Simulation summary

crystal & space group & method & result \\
\hline
Hg$_2$Mg$_3$S$_6$Zn & Cm, monoclinic & PBEsol & bulk modulus 61 GPa \\
AgBrK$_2$O & P4/mmm, tetragonal & MACE-MPA-0 (machine-learned potential) & G$_{Hill}$ 14.44 GPa; VRH-averaged elastic modulus E 36.17 GPa; elastic constant C$_{11}$ 32.51 GPa; elastic constant C$_{12}$ 11.09 GPa; elastic constant C$_{13}$ 13.21 GPa; elastic constant C$_{33}$ 108.6 GPa \\